First-principles data

the relaxation of a second structure type (r2SCAN+rVV10) gives zinc-blende LiF (F4̄3m) a change in DFT band gap on transformation to the rock-salt structure of 1.75 eV and a volume change on transformation to the rock-salt structure of -19.6 %.